Y4MgAl3 [P4/mmm] by r2SCAN meta-GGA → mean interband ε2 from 800 to 2500 nm 18
BaIr2BP [I4mm] by r2SCAN meta-GGA → mean interband ε2 from 800 to 2500 nm 16
Zr6P2N [C2/m] by r2SCAN meta-GGA → mean interband ε2 from 800 to 2500 nm 32
Cu2AgAu2 [P4/mbm] by r2SCAN meta-GGA → mean interband ε2 from 800 to 2500 nm 33
Ba2Al7Si [P-4m2] by r2SCAN meta-GGA → mean interband ε2 from 800 to 2500 nm 26
Hf6BSb2 [P-62m] by r2SCAN meta-GGA → mean interband ε2 from 800 to 2500 nm 30
Ca2Ir2Si2B [C2/m] by r2SCAN meta-GGA → mean interband ε2 from 800 to 2500 nm 19
Ti6ZnC4 [Cmcm] by r2SCAN meta-GGA → mean interband ε2 from 800 to 2500 nm 28
AgAuBi6 [R-3] by r2SCAN+rVV10 → mean interband ε2 from 800 to 2500 nm 76
Nb2V2GeSi [P4mm] by r2SCAN meta-GGA → mean interband ε2 from 800 to 2500 nm 43
Zr2SnSb2 [P4/mbm] by r2SCAN meta-GGA → mean interband ε2 from 800 to 2500 nm 28
Pd6AuBi3 [C2/m] by r2SCAN meta-GGA → mean interband ε2 from 800 to 2500 nm 41
Ag2Zn [I4/mmm] by r2SCAN meta-GGA → mean interband ε2 from 800 to 2500 nm 19
VRu2Ir [P1] by r2SCAN meta-GGA → mean interband ε2 from 800 to 2500 nm 71
Sc2HfGe2 [P4/mbm] by r2SCAN meta-GGA → mean interband ε2 from 800 to 2500 nm 30
LaSc2Se4 [Cmcm] by r2SCAN meta-GGA → mean interband ε2 from 800 to 2500 nm 7.3